First-principles data

When a neutral O vacancy in Na3VO4 (Pmn21) is calculated with r2SCAN, the vacancy-induced change in total magnetic moment is 0.00 Bohr magnetons.

We ran r2SCAN+rVV10 on the neutral Vac$_{\mathrm{Sb}}$ defect in paracostibite CoSbS and found that its vacancy-induced change in total magnetic moment is 1.03 Bohr magnetons.

When a neutral Ni vacancy in HfNi2Rh (P4/mmm) is calculated with r2SCAN, the vacancy-induced change in total magnetic moment is -0.60 Bohr magnetons.

When a neutral O vacancy in PbPd2O4 (I41/a) is calculated with r2SCAN, the vacancy-induced change in total magnetic moment is 0.04 Bohr magnetons.

When the neutral Vac$_{\mathrm{O}}$ defect in LiNbO3-type ZnGeO$_{3}$ is calculated with r2SCAN, the vacancy-induced change in total magnetic moment is 0.00 Bohr magnetons.

When the neutral Vac$_{\mathrm{Sb}}$ defect in Pt1 Sb1 Sn1 (P2/m) is calculated with r2SCAN, the vacancy-induced change in total magnetic moment is 0.00 Bohr magnetons.

When a neutral Mn vacancy in Cu7Mn11O24 (P1) is calculated with r2SCAN+U, the vacancy-induced change in total magnetic moment is -7 Bohr magnetons.

When a neutral O vacancy in SrB4O7 (Pmn21) is calculated with r2SCAN, the vacancy-induced change in total magnetic moment is 0.00 Bohr magnetons.

We ran r2SCAN on the neutral Vac$_{\mathrm{O}}$ defect in Ba2 Ca1 O3 (P$\bar{3}$m1) and found that its vacancy-induced change in total magnetic moment is 1.07 Bohr magnetons.

We ran r2SCAN+rVV10 on the neutral Vac$_{\mathrm{Zn}}$ defect in Ag1 Cu1 Si1 Te4 Zn1 (I$\bar{4}$) and found that its vacancy-induced change in total magnetic moment is 0.00 Bohr magnetons.

When the neutral Vac$_{\mathrm{Zn}}$ defect in wurtzite-derived Zn$_{2}$PN$_{3}$ is calculated with r2SCAN, the vacancy-induced change in total magnetic moment is 2 Bohr magnetons.

When a neutral Ag vacancy in Ag2HgGeTeSe3 (P1) is calculated with r2SCAN+rVV10, the vacancy-induced change in total magnetic moment is 0.00 Bohr magnetons.

We ran r2SCAN on a neutral N vacancy in Hf6ON (R-3) and found that its vacancy-induced change in total magnetic moment is 0.00 Bohr magnetons.

We ran r2SCAN on the neutral Va$_{\mathrm{C}}$ defect in C3 Ta2 V1 (C2/m) and found that its vacancy-induced change in total magnetic moment is 0.46 Bohr magnetons.

We ran r2SCAN on the neutral Vac$_{\mathrm{N}}$ defect in Ag1 Hf4 N3 (R$\bar{3}$m) and found that its vacancy-induced change in total magnetic moment is 0.00 Bohr magnetons.

We ran r2SCAN on the neutral Vac$_{\mathrm{N}}$ defect in Ca1 In1 N1 Sr1 (Cmcm) and found that its vacancy-induced change in total magnetic moment is 0.00 Bohr magnetons.

We ran r2SCAN on the neutral Vac$_{\mathrm{Se}}$ defect in Al1 Se3 Si1 (P$\bar{3}$1m) and found that its vacancy-induced change in total magnetic moment is 0.00 Bohr magnetons.

We ran r2SCAN on the neutral Vac$_{\mathrm{Ag}}$ defect in Ag2 Hg1 Se2 (C2/m) and found that its vacancy-induced change in total magnetic moment is 0.00 Bohr magnetons.

We ran r2SCAN+U on a neutral Fe vacancy in MnFe7(PO4)8 (Pm) and found that its vacancy-induced change in total magnetic moment is -4 Bohr magnetons.

We ran r2SCAN on a neutral Ca vacancy in Ca2Pt4Al3 (Cmce) and found that its vacancy-induced change in total magnetic moment is 0.00 Bohr magnetons.

We ran r2SCAN on the neutral Vac$_{\mathrm{Mg}}$ defect in B2 Mg1 Rh3 (P6/mmm) and found that its vacancy-induced change in total magnetic moment is 0.00 Bohr magnetons.

When the neutral Vac$_{\mathrm{Te}}$ defect in Ge5 Te6 (R$\bar{3}$m) is calculated with r2SCAN+D4, the vacancy-induced change in total magnetic moment is 0.00 Bohr magnetons.

We ran r2SCAN on the neutral Vac$_{\mathrm{O}}$ defect in In1 O6 Y3 (Ia$\bar{3}$) and found that its vacancy-induced change in total magnetic moment is 0.00 Bohr magnetons.

We ran r2SCAN on a neutral Sr vacancy in Sr3Pd4As4 (Pmmm) and found that its vacancy-induced change in total magnetic moment is 0.00 Bohr magnetons.

When a neutral S vacancy in ZnSc2S4 (Fd-3m) is calculated with r2SCAN+rVV10, the vacancy-induced change in total magnetic moment is 0.00 Bohr magnetons.

When a neutral Ga vacancy in ScPdGa (Pnma) is calculated with r2SCAN, the vacancy-induced change in total magnetic moment is 0.00 Bohr magnetons.

We ran r2SCAN+rVV10 on a neutral Si vacancy in Rb4SiS4 (P42/nmc) and found that its vacancy-induced change in total magnetic moment is 0.00 Bohr magnetons.

When a neutral O vacancy in Y3BiO6 (R-3) is calculated with r2SCAN, the vacancy-induced change in total magnetic moment is 0.00 Bohr magnetons.

We ran r2SCAN on a neutral Cd vacancy in Mg2CdZn2S5 (I-4m2) and found that its vacancy-induced change in total magnetic moment is 0.00 Bohr magnetons.

We ran r2SCAN on a neutral Hf vacancy in Hf3Zn4Ga4 (Immm) and found that its vacancy-induced change in total magnetic moment is 0.00 Bohr magnetons.

We ran HSE06+D3 on the neutral Vac$_{\mathrm{S}}$ defect in In1 S3 Sc1 (Cmc2$_{1}$) and found that its vacancy-induced change in total magnetic moment is 0.00 Bohr magnetons.

When a neutral Cu vacancy in CuAlTe2 (I-42d) is calculated with r2SCAN+rVV10, the vacancy-induced change in total magnetic moment is 0.00 Bohr magnetons.